Within MACE-MPA-0 (machine-learned potential), RuCo3Ag (R3m) is found to have a ΔHf of 0.28 eV/atom. Within DFT-r2SCAN, AlIn3Ga4P6Sb2 (Pm) is found to have a volume of 24.4 Å³/atom. Within DFT-HSE06, Ta2W3Nb2 (R-3m) is found to have a c33 of 286.0 GPa, a c44 of 75.39 GPa, a Poisson's ratio (Voigt–Reuss–Hill average) of 0.398, an aggregate compressional wave velocity VP of 4.533 km/s, a polycrystalline transverse sound velocity of 1.868 km/s and a θD from the mean sound velocity of 245.6 K. Ba2RhPdSn4 (Amm2) (-3% biaxial strain in the (100) plane) was studied in SevenNet-0 (machine-learned potential) (remark: doubtful: it relaxed to a cell whose proportions differ from the given one's by over 8%), where its volume equals 27.0 Å³/atom.